Computed values

Q: What does DFT (PBEsol) give for AlGaAs2 [#115] (-4.5% biaxial strain parallel to (001), zero out-of-plane strain)?
A: The mean distance to the nearest neighbour is 2.382 Å, the shortest distance from Al to its first shell of neighbours is 2.385 Å and the longest distance from Al to its first shell of neighbours is 2.387 Å.